First-principles data

## Hf2TiPt (P4/mmm)
r2SCAN results
reflectance (450 nm): 47 %
reflectance (550 nm): 58 %
reflectance (633 nm): 61 %
reflectance (650 nm): 60 %

## C2H7N4O5PZn (P21/c)
r²SCAN+rVV10 results
hydrostatic bulk modulus: 36.5 GPa